## CsCaHfNbO₆ in F-43m
DFT-HSE06 results
computed minimum direct band gap: 3.837 eV

## SrZr₃O₆ in R32, under 15 GPa pressure
DFT-HSE06 results
remark: doubtful: the step to a band edge, which was taken from another method's bands, may not hold here
computed minimum direct band gap: 0.594 eV

## Lu8O8STe3 in P4/mmm
mBJ results
computed minimum direct band gap: 2.711 eV

## NaLiS₂ in P6₃/mmc
HSE06@PBE results
computed minimum direct band gap: 2.512 eV

## Si₃GeO₈ in C2, under +1.12% shear between [010] and [001]
PBE0@PBE results
computed minimum direct band gap: 7.513 eV

## strontium magnesium tungstate (Sr₂MgWO₆) in I4/m
DFT-PBE results
computed minimum direct band gap: 3.001 eV
measured: optical gap = 3.6 eV (onset of absorption, approximate)

## monoclinic LiYO₂, uniaxially strained by -3.6% along [010]
DFT-PBEsol results
computed minimum direct band gap: 4.135 eV

## Ga2Al4As3Sb3 in Cm
PBE0@PBE results
computed minimum direct band gap: 1.655 eV

## Na2NbSbO6 in R-3
AM05 results
computed minimum direct band gap: 2.392 eV

## ZnCdHgSe₃ in P3m1
DFT-HSE06 results
computed minimum direct band gap: 0.928 eV

## In4AlBN6 in P3m1, at 12 GPa
HSE06@PBE results
computed minimum direct band gap: 1.200 eV

## GeSnSSe₃, 2D slab
DFT-HSE06 results
computed minimum direct band gap: 1.023 eV